First-principles data

## amorphous SiO2 with 4.1 OH per nm², reaction O-H* + Ru(EtCp)2 → O-Ru(EtCp)* + EtCpH (Ru(EtCp)2 = bis(ethylcyclopentadienyl)ruthenium) at a full inhibitor layer of 1,3-dimethylimidazol-2-ylidene (bound by IMe + H* → C5H9N2*; 0.7 per nm²), 1.45 nm² cell, gas at 10 Pa
transition-state theory on rev-vdW-DF2//r2SCAN+rVV10 results
remark: not checked against measurements; one patch of a glass that a learned potential made; the slab has a lower form; with estimated vibrations
Arrhenius activation energy of the reaction from the adsorbed state at 250 °C: 2.01 eV
log10 of the rate constant from the adsorbed state in s⁻¹ at 250 °C: -8.3
log10(k$_{rev}$/s⁻¹) at 250 °C: 4.4
E$_{a}$ for desorption of the gaseous product (Arrhenius, 250 °C): 1.65 eV
250 °C desorption rate constant of the gaseous product, as log10(k/s⁻¹): 1.8
log10(forward TOF / s⁻¹) at 250 °C, without the back reaction: -13.9

## a-Si$_{3}$N$_{4}$ surface bearing 4.3 NH$_{2}$ groups and 4.3 NH groups per nm², reaction N-H* + SiMe(NMe2)3 → N-SiMe(NMe2)2* + HNMe2 (SiMe(NMe2)3 = tris(dimethylamino)(methyl)silane), cell footprint 1.16 nm², gas pressure set to 10 Pa
transition-state theory on optB88-vdW//r2SCAN+rVV10 results
remark: r2SCAN+rVV10 missed its lab check on sticking probabilities; its edge-sharing tetrahedra may be unusually reactive; one patch of a glass that a learned potential made; the slab has a lower form
Arrhenius activation energy of the reaction from the adsorbed state at 250 °C: 1.51 eV
log10 of the rate constant from the adsorbed state in s⁻¹ at 250 °C: -3.8
log10(k$_{rev}$/s⁻¹) at 250 °C: -6.8
log10 of the reactive sticking coefficient at 250 °C: -14.2